Computed values

rhombohedral Hf2Ru3Sb2 (space group R3m) | r²SCAN | shear modulus: 94.2 GPa | tensile modulus: 242 GPa | Poisson ratio: 0.29 | density ρ: 11.8 g/cm3 | inverse volume compressibility: 188 GPa | elastic anisotropy (universal index): 0.01
Rb2CrH5 (space group P4/mmm) | r²SCAN | electron density-of-states effective mass: 2.3 m_0 | conduction-band effective DOS at 300 K: 8.9e+19 cm⁻³ | energy offset of the next same-spin conduction band: 0.67 eV | m_dh*: 30 m_0 | N_v at 300 K: 4.2e+21 cm⁻³ | ΔE to next VB (same spin): 0.08 eV